r2SCAN meta-GGA run on fcc Cu Σ5(210)[001] STGB (Se on a host site at the boundary), 1 Se atom per 0.14 nm² of GB, loaded normal to the GB at 0 K, lateral dimensions fixed, 30-site bicrystal, minimum width 3.6 Å, GB spacing 12 Å, strain relative to the clean bicrystal length, tension positive finished: σ_n at ε = 0% = -8.1 GPa, σ_n at ε = 3% = -3.0 GPa, σ_n at ε = 6% = 2.1 GPa, σ_n at ε = 9% = 6.1 GPa
RPBE run on Σ5 (310) symmetric tilt grain boundary about [001] in f.c.c. Ir, extension normal to the interface at 0 K, in-plane cell vectors frozen, 44-site bicrystal, minimum width 3.9 Å, interfaces 14 Å apart, 450 eV kinetic energy cutoff, strain relative to the solute-free bicrystal length, tensile stress positive finished: σ_n at ε = 0% = 0.1 GPa, σ_n at ε = 3% = 13.4 GPa, σ_n at ε = 6% = 23.6 GPa, σ_n at ε = 9% = 27.3 GPa